Calculated properties

| Formula | System | Method | Remark | Result |
|---|---|---|---|---|
| Cl(ads) on Mo$_{3}$Si(110) (Si termination, F precoverage 14.8 nm⁻²) | 1.35 nm² cell | optB88-vdW//rev-vdW-DF2 | the same calculation in rev-vdW-DF2 missed its lab check on clean surfaces; the surface itself rearranges; the layer has a lower arrangement that the search missed; may include a further rebuilding of the surface | E$_{ads}$ (negative if bound) -3.26 eV |
| ZnEt2 adsorbed on zinc-blende ZnS(110), with one H2S for each top Zn, a third of them split into SH and H | coverage 0.82 per nm², intact | RPBE-D3//r2SCAN+rVV10 | not checked against measurements | adsorption energy E$_{ads}$ (negative = exothermic) -0.68 eV |
| N$_{2}$H$_{4}$ adsorbed on C$_{6}$H$_{6}$-precovered Mo(110) with 1.1 C$_{6}$H$_{6}$ per nm² | 1.75 nm² cell | rev-vdW-DF2 | this method missed its lab check on clean surfaces | E$_{ads}$ (negative if bound) -1.51 eV |
| SiF$_{4}$ on bare La$_{2}$O$_{3}$(0001) in its hexagonal polymorph | coverage 0.83 per nm², intact | RPBE-D3//r2SCAN+rVV10 | not checked against measurements | adsorption energy E$_{ads}$ (negative = exothermic) -1.23 eV |
| Ru(CO)5 adsorbed on Al-terminated RuAl(100) precovered with 22.3 Ru per nm² | 1.61 nm² cell | rev-vdW-DF2 | this method missed its lab check on clean surfaces; the program warned about an electronic state; an adsorbed state may be short-lived; it may split as it lands; the search may have missed a lower arrangement of the layer | E$_{ads}$ (negative if bound) -5.87 eV; change in adsorbate binding energy from the clean surface (positive = weakened, negative = strengthened) -3.69 eV |
| Ru(CO)$_{4}$ adsorbed on CO-precovered Ru(0001) with 7.9 CO per nm² | 1.02 nm² cell | optB88-vdW//rev-vdW-DF2 | the same calculation in rev-vdW-DF2 missed its lab check on clean surfaces; a ligand is bound by another atom than usual | E$_{ads}$ (negative if bound) -3.22 eV |
| Si$_{2}$H$_{6}$/fluorinated rutile-TiO$_{2}$(110) (F_t 5.2 nm⁻², F_br 5.2 nm⁻²) | coverage 0.87 per nm², intact | rev-vdW-DF2//r2SCAN+rVV10 | not checked against measurements; depends on the slab's thickness; the surface is metastable, as it has a lower form; at best metastable, as a reacted form is lower in r2SCAN+rVV10 | adsorption energy E$_{ads}$ (negative = exothermic) -0.23 eV |
| SiH4 adsorbed on Ni/Si-terminated NiSi(111) precovered with 8.6 CO per nm² | 1.16 nm² cell | r2SCAN+rVV10//rev-vdW-DF2 | the same calculation in rev-vdW-DF2 missed its lab check on clean surfaces; the surface itself rearranges | E$_{ads}$ (negative if bound) -0.28 eV; change in adsorbate binding energy from the clean surface (positive = weakened, negative = strengthened) 0.01 eV |
| WCl$_{5}$ adsorbate on a substrate-free WSe$_{2}$ monolayer | coverage 0.66 per nm², intact | r2SCAN+rVV10 | not checked against measurements; the gap nearly closes, so it's sensitive to the cell and method | adsorption energy E$_{ads}$ (negative = exothermic) -0.49 eV |
| HCOOH on Rh(211) in the presence of preadsorbed acac (1.7 ligands/nm²) | 1.78 nm² cell, acac: acetylacetonate | RPBE//rev-vdW-DF2 | the same calculation in rev-vdW-DF2 missed its lab check on clean surfaces | E$_{ads}$ (negative if bound) -0.19 eV |
| SiHCl3 adsorbed on bare wurtzite ZnO(10-10) | coverage 0.75 per nm², intact | RPBE-D3//r2SCAN+rVV10 | not checked against measurements; at best metastable, as a reacted form is lower in r2SCAN+rVV10 | adsorption energy E$_{ads}$ (negative = exothermic) -1.79 eV |
| Sn(NMe2)4 adsorbed on aminated monoclinic HfO2(001), with 3.8 bridging NH2 and 3.8 bridging OH per nm² | coverage 0.95 per nm², intact | HSE06-D3//r2SCAN+rVV10 | not checked against measurements; the surface is metastable, as it has a lower form; at best metastable, as a reacted form is lower in r2SCAN+rVV10 | adsorption energy E$_{ads}$ (negative = exothermic) -1.32 eV |
| C2H4 adsorbed on bare Ti(0001) | coverage 0.84 per nm², intact | r2SCAN+rVV10 | this method missed its lab check; the slab's magnetism is unchecked; the slab's magnetism is probably much exaggerated; at best metastable, as a reacted form is lower in r2SCAN+rVV10 | adsorption energy E$_{ads}$ (negative = exothermic) -2.33 eV |
| Ta(NtBu)(NEt2)3 adsorbed on bare β-Si3N4(0001) | coverage 0.67 per nm², intact | ωB97M-V//r2SCAN+rVV10 | not checked against measurements; the surface is metastable, as it has a lower form | adsorption energy E$_{ads}$ (negative = exothermic) -4.66 eV |
| Ni(CH$_{2}$CHCH$_{2}$)$_{2}$ adsorbed on the mixed aluminum/nickel-terminated (110) face of NiAl already covered with 6.4 CH$_{3}$ species per square nanometer | 0.94 nm² cell | optB88-vdW//rev-vdW-DF2 | the same calculation in rev-vdW-DF2 missed its lab check on clean surfaces | E$_{ads}$ (negative if bound) -0.80 eV |
| HNMe2 adsorbed on fluorinated rutile GeO2(110), with 5.6 terminal F and 5.6 bridging F per nm² | coverage 0.93 per nm², intact | RPBE-D3//r2SCAN+rVV10 | not checked against measurements; the gap nearly closes, so it's sensitive to the cell and method; depends on the slab's thickness | adsorption energy E$_{ads}$ (negative = exothermic) -0.76 eV |
| BF$_{3}$/fluorinated rutile-SnO$_{2}$(110) (F_t 4.7 nm⁻², F_br 4.7 nm⁻²) | coverage 0.78 per nm², intact | r2SCAN+rVV10 | not checked against measurements; depends on the slab's thickness | adsorption energy E$_{ads}$ (negative = exothermic) -0.45 eV |
| CO adsorbed on Si-terminated PtSi(011) (axes b < a < c) precovered with 5.1 Cl per nm² | 1.58 nm² cell | optB88-vdW//rev-vdW-DF2 | the same calculation in rev-vdW-DF2 missed its lab check on clean surfaces | E$_{ads}$ (negative if bound) -0.46 eV; change in adsorbate binding energy from the clean surface (positive = weakened, negative = strengthened) 0.15 eV |
| HCOOH on fluorinated bixbyite Y$_{2}$O$_{3}$(111) (3.1 bridging F/nm²) | coverage 0.52 per nm², intact | HSE06-D3//r2SCAN+rVV10 | not checked against measurements; at best metastable, as a reacted form is lower in r2SCAN+rVV10 | adsorption energy E$_{ads}$ (negative = exothermic) -1.42 eV |
| C$_{2}$H$_{2}$ adspecies on the Al termination of Ni$_{2}$Al$_{3}$(10$\bar{1}$1) | - | RPBE//rev-vdW-DF2 | the same calculation in rev-vdW-DF2 missed its lab check | E$_{ads}$ (negative if bound) -2.28 eV; formation energy (reference species: CH$_{4}$(g), H$_{2}$(g)) 2.26 eV |
| GaMe3 adsorbed on α-quartz SiO2(10-10) with 7.6 vicinal silanols per nm² | coverage 0.76 per nm², intact | rev-vdW-DF2//r2SCAN+rVV10 | the same calculation in r2SCAN+rVV10 missed its lab check | adsorption energy E$_{ads}$ (negative = exothermic) -0.57 eV |
| SiH$_{3}$N(CH$_{3}$)$_{2}$(ads) on NiSi$_{2}$(111) (Si-term., 3.5 N(CH$_{3}$)$_{2}$/nm² preadsorbed) | 1.15 nm² cell | r2SCAN+rVV10//rev-vdW-DF2 | the same calculation in rev-vdW-DF2 missed its lab check on clean surfaces | E$_{ads}$ (negative if bound) -0.49 eV |
| H$_{2}$ adsorbed on Ir(211) with an O precoverage of 9.1 nm⁻² | 1.09 nm² cell | rev-vdW-DF2 | this method missed its lab check on clean surfaces; a pose with a barely broken bond is lower; an adsorbed state may be short-lived; the layer has a lower arrangement that the search missed; the search may have missed a lower arrangement of the layer | E$_{ads}$ (negative if bound) -0.09 eV |
| AlH2(N(CH3)2) adsorbed on Al/Cu-terminated η2-CuAl(001) (axes b < c < a) | - | rev-vdW-DF2 | this method missed its lab check | E$_{ads}$ (negative if bound) -2.59 eV; E$_{f}$ (vs. Al(s), CH$_{4}$(g), NH$_{3}$(g), H$_{2}$(g)) -0.22 eV |
| PH$_{3}$ adsorbate on a bare m-ZrO$_{2}$(001) slab | coverage 0.93 per nm², intact | r2SCAN+rVV10 | not checked against measurements; the surface is metastable, as it has a lower form | adsorption energy E$_{ads}$ (negative = exothermic) -0.88 eV |
| SiH$_{2}$Cl$_{2}$ adsorbed on the hydroxylated (0001) surface of α-Al$_{2}$O$_{3}$ carrying 5.1 terminal and 5.1 bridging OH per nm² | coverage 0.73 per nm², intact | RPBE-D3//r2SCAN+rVV10 | not checked against measurements; at best metastable, as a reacted form is lower in r2SCAN+rVV10 | adsorption energy E$_{ads}$ (negative = exothermic) -0.36 eV |
| cyclo-C(CH$_{2}$CH$_{3}$)(SiI$_{3}$)CHCHCHCH adsorption structure on CoSi$_{2}$(110) with Co/Si surface termination | - | optB88-vdW//rev-vdW-DF2 | the same calculation in rev-vdW-DF2 missed its lab check | E$_{ads}$ (negative if bound) -1.34 eV; reaction energy of formation from gaseous CH$_{4}$, SiH$_{4}$, HI and H$_{2}$ 3.56 eV |
| Zr(NMe2)4 adsorbed on bare Pd(111) | coverage 0.95 per nm², intact | vdW-DF2 | the same calculation in r2SCAN+rVV10 missed its lab check | adsorption energy E$_{ads}$ (negative = exothermic) -2.04 eV |
| AlH(CH$_{3}$)$_{2}$/Al-terminated θ-CuAl$_{2}$(001) with 2.2 dmap nm⁻² preadsorbed | 1.83 nm² cell, dmap: 1-dimethylamino-2-propoxide | rev-vdW-DF2 | this method missed its lab check on clean surfaces; the layer rearranges into a higher form than its reference, and a lower one may exist | E$_{ads}$ (negative if bound) -1.36 eV |
| SiH$_{4}$* on Si-terminated tetragonal WSi$_{2}$(112) with W* preadsorbed at 18.5 nm⁻² | 1.24 nm² cell | rev-vdW-DF2 | this method missed its lab check on clean surfaces; an adsorbed state may be short-lived; it may split as it lands; the layer is metastable | E$_{ads}$ (negative if bound) -2.74 eV |
| Cl$_{2}$ adsorbate on a substrate-free WS$_{2}$ monolayer | coverage 0.72 per nm², intact | r2SCAN+rVV10 | not checked against measurements | adsorption energy E$_{ads}$ (negative = exothermic) -0.25 eV |
| SiF$_{2}$I$_{2}$ on the Si-terminated ZrSi$_{2}$(021) surface (axes c < a < b) | - | RPBE//rev-vdW-DF2 | the same calculation in rev-vdW-DF2 missed its lab check; some starts fell apart, so it may be short-lived | E$_{ads}$ (negative if bound) 0.26 eV; reaction energy of formation from gaseous HF, SiH$_{4}$, HI and H$_{2}$ -3.11 eV |